First-principles data

Task: estimate the DFT (r2SCAN) result for AgAuP4 (Cmmm).
Answer: field gradient Vzz (Au) 41.3 ×10²¹ V/m², field gradient's asymmetry (Au) 0.00, quadrupole coupling size (Au) 546 MHz and highest NQR line (Au) 273 MHz

Task: estimate the DFT (r2SCAN) result for Sr11Au4In9 (Cmmm).
Answer: field gradient Vzz (Au) 38.4 ×10²¹ V/m², field gradient's asymmetry (Au) 0.56, quadrupole coupling size (Au) 509 MHz and highest NQR line (Au) 267 MHz

Q: What does DFT (r2SCAN) give for Ti3Pd2Pt (P4/mmm)?
A: The field gradient Vzz (Pd) is -0.06 ×10²¹ V/m², the field gradient's asymmetry (Pd) is 0.00, the quadrupole coupling size (Pd) is 0.882 MHz, the highest NQR line (Pd) is 0.265 MHz, the field gradient Vzz (Pt) is -7.23 ×10²¹ V/m² and the field gradient's asymmetry (Pt) is 0.00.

Q: What does DFT (r2SCAN) give for Zr3NiIr2Zn2Ga (Amm2)?
A: The field gradient Vzz (Ir) is 33.6 ×10²¹ V/m² and the field gradient's asymmetry (Ir) is 0.09.

Q: What does r²SCAN+rVV10 give for Cu2HgI3Cl (Cm)?
A: The field gradient Vzz (Hg) is 20.6 ×10²¹ V/m² and the field gradient's asymmetry (Hg) is 0.50.

Q: What does DFT (r2SCAN) give for Mg2IrIn (P4/mmm)?
A: The field gradient Vzz (Ir) is 19.2 ×10²¹ V/m² and the field gradient's asymmetry (Ir) is 0.00.

Q: What does DFT (r2SCAN) give for Ca2LaRhPt2Pb3 (Amm2)?
A: The field gradient Vzz (Pt) is 39.5 ×10²¹ V/m² and the field gradient's asymmetry (Pt) is 0.19.

Q: What does r²SCAN+rVV10 give for Rb2KAu3As2 (R-3m)?
A: The field gradient Vzz (Au) is -47.4 ×10²¹ V/m², the field gradient's asymmetry (Au) is 0.18, the quadrupole coupling size (Au) is 627 MHz and the highest NQR line (Au) is 315 MHz.

Task: estimate the DFT (r2SCAN) result for Zr6IrBi2 (P-62m).
Answer: field gradient Vzz (Ir) 42.1 ×10²¹ V/m², field gradient's asymmetry (Ir) 0.00, quadrupole coupling size (Ir) 830 MHz, highest NQR line (Ir) 415 MHz and field gradient Vzz (Bi) 1.83 ×10²¹ V/m²

Q: What does DFT (r2SCAN) give for SrAu4Bi (F-43m)?
A: The field gradient Vzz (Au) is -23.1 ×10²¹ V/m², the field gradient's asymmetry (Au) is 0.00, the quadrupole coupling size (Au) is 306 MHz and the highest NQR line (Au) is 153 MHz.

Task: estimate the DFT (r2SCAN) result for Sc3Ni2IrSn3 (P-62m).
Answer: field gradient Vzz (Ir) 26.0 ×10²¹ V/m², field gradient's asymmetry (Ir) 0.00, quadrupole coupling size (Ir) 512 MHz and highest NQR line (Ir) 256 MHz

Task: estimate the DFT (r2SCAN) result for Sr2ScIrO6 (C2/m).
Answer: field gradient Vzz (Ir) -1.50 ×10²¹ V/m², field gradient's asymmetry (Ir) 0.62, quadrupole coupling size (Ir) 29.6 MHz and highest NQR line (Ir) 15.7 MHz

Q: What does DFT (r2SCAN) give for NbPtSi (P-62m)?
A: The field gradient Vzz (Pt) is 10.0 ×10²¹ V/m² and the field gradient's asymmetry (Pt) is 0.70.

Q: What does DFT (r2SCAN) give for TaPtCu (P-6m2)?
A: The field gradient Vzz (Ta) is -1.48 ×10²¹ V/m², the quadrupole coupling size (Ta) is 114 MHz, the highest NQR line (Ta) is 24.4 MHz, the field gradient Vzz (Pt) is 6.61 ×10²¹ V/m² and the field gradient's asymmetry (Pt) is 0.00.

Q: What does DFT (r2SCAN) give for Co2PtSn4 (R-3m)?
A: The field gradient Vzz (Pt) is -27.3 ×10²¹ V/m² and the field gradient's asymmetry (Pt) is 0.08.

Task: estimate the r²SCAN+rVV10 result for HgZnTe2 (P-4m2).
Answer: field gradient Vzz (Hg) -5.16 ×10²¹ V/m², field gradient's asymmetry (Hg) 0.00, quadrupole coupling size (Hg) 48.3 MHz and highest NQR line (Hg) 24.1 MHz

Task: estimate the DFT (r2SCAN) result for BaSr2CaZn (P4/mmm).
Answer: field gradient Vzz (Ba) 0.70 ×10²¹ V/m², field gradient's asymmetry (Ba) 0.00, quadrupole coupling size (Ba) 4.02 MHz, highest NQR line (Ba) 2.01 MHz and field gradient's asymmetry (Sr) 0.02

Q: What does DFT (r2SCAN) give for ScMgPdPt (P4mm)?
A: The field gradient Vzz (Pt) is -7.00 ×10²¹ V/m² and the field gradient's asymmetry (Pt) is 0.00.

Task: estimate the DFT (r2SCAN) result for LaPtAl2Ge (I4mm).
Answer: field gradient Vzz (Pt) -2.93 ×10²¹ V/m² and field gradient's asymmetry (Pt) 0.00

Task: estimate the DFT (r2SCAN) result for SrAu4Al4 (I4/m).
Answer: field gradient Vzz (Au) 34.9 ×10²¹ V/m² and field gradient's asymmetry (Au) 0.35

Task: estimate the DFT (r2SCAN) result for Y6CoNi (Pmc21).
Answer: field gradient Vzz (Co) 5.88 ×10²¹ V/m², field gradient's asymmetry (Co) 0.92, quadrupole coupling size (Co) 59.7 MHz, highest NQR line (Co) 11.6 MHz, field gradient Vzz (Ni) 7.04 ×10²¹ V/m² and field gradient's asymmetry (Ni) 0.42

Task: estimate the DFT (r2SCAN) result for CaNiIrGe2 (I-4m2).
Answer: field gradient Vzz (Ir) -7.68 ×10²¹ V/m², field gradient's asymmetry (Ir) 0.00, quadrupole coupling size (Ir) 152 MHz and highest NQR line (Ir) 75.8 MHz

Q: What does DFT (r2SCAN) give for Pd2Ag3Au2 (C2/m)?
A: The field gradient Vzz (Au) is -3.70 ×10²¹ V/m² and the field gradient's asymmetry (Au) is 0.71.

Q: What does DFT (r2SCAN) give for Mg3Ir3CuGa2 (P-62m)?
A: The field gradient Vzz (Ir) is -21.8 ×10²¹ V/m² and the field gradient's asymmetry (Ir) is 0.40.